Ni2Si (dinickel silicide) [No. 139] by linear response in r2SCAN -> λep (r2SCAN, with any SOC correction) 0.20
Cu7Ag [No. 47] by linear response in r2SCAN -> λep (r2SCAN, with any SOC correction) 0.13
Y4N3 [No. 166] by linear response in r2SCAN -> λep (r2SCAN, with any SOC correction) 0.21
Pd2Ge [I4/mmm] by linear response in r2SCAN -> λep (r2SCAN, with any SOC correction) 0.27
Ba5YO6 [No. 12] by linear response in r2SCAN -> λep (r2SCAN, with any SOC correction) 0.31
Ti3Ru [No. 71] by linear response in r2SCAN -> λep (r2SCAN, with any SOC correction) 0.69
YNi4In6 [I-42m] by linear response in r2SCAN -> λep (r2SCAN, with any SOC correction) 0.18
NdCu4Be [P-6m2] by linear response in r2SCAN -> λep (r2SCAN, with any SOC correction) 0.58
Ca4Rh3 [C2/c] by linear response in r2SCAN -> λep (r2SCAN, with any SOC correction) 0.37
YZr3Al8 [No. 156], spin-orbit: if heavy by linear response in r2SCAN -> λep (r2SCAN, with any SOC correction) 0.17
Sc2RhIn [No. 123] by linear response in r2SCAN -> λep (r2SCAN, with any SOC correction) 0.63
ScTi2Al5 [No. 139] by linear response in r2SCAN -> λep (r2SCAN, with any SOC correction) 0.29
CaLaGa2 [No. 38] by linear response in r2SCAN -> λep (r2SCAN, with any SOC correction) 0.50
YCuSi2 [No. 63] by linear response in r2SCAN -> λep (r2SCAN, with any SOC correction) 0.26
La2Cu2Cd [No. 65] by linear response in r2SCAN -> λep (r2SCAN, with any SOC correction) 0.75
CrB-type niobium monoboride by linear response in r2SCAN -> λep (r2SCAN, with any SOC correction) 0.25